Compound  System  Theory  Remark  Result
free-standing (111) slab of monoclinic (P21/c) Hf₀.₅Zr₀.₅O₂ with 2 cation layers  Hf and Zr in alternate planes, in-plane lattice relaxed, with areas as cut, bare  r2SCAN+rVV10  not checked against measurements; the film left that phase as it relaxed, and what it became depends on the search  mean bond length in cation layer 1 (counted from the surface, mean of both faces) 2.148 Å
a free-standing (010) film of 6 cation layers cut from monoclinic (P21/c) HfO2  with 1 HF taken up on each face per 26 Å² cell  r2SCAN+rVV10  not checked against measurements  mean bond length in cation layer 1 (counted from the surface, mean of both faces) 2.101 Å; mean bond length in cation layer 2 (counted from the surface, mean of both faces) 2.123 Å; mean bond length in cation layer 3 (counted from the surface, mean of both faces) 2.125 Å
free-standing (111) slab of monoclinic (P21/c) ZrO₂ with 5 cation layers  with 1 × (3 O replaced by 2 N) on each face per 49 Å² cell  r2SCAN+rVV10  not checked against measurements  mean bond length in cation layer 1 (counted from the surface, mean of both faces) 2.106 Å; mean bond length in cation layer 2 (counted from the surface, mean of both faces) 2.152 Å; mean bond length in cation layer 3 (counted from the surface, mean of both faces) 2.141 Å